With r2SCAN+rVV10, we obtain for VCl4 in P2/m a theoretical density of 2.77 g/cc and a cohesive energy (E_coh) of 3.50 eV per atom.
With r2SCAN+D4, we obtain for Bi(HSeO3)(SeO3) in Cmc21 a theoretical density of 4.61 g/cc and a formation energy ΔE_cp relative to the most competing phases of 46 meV/atom.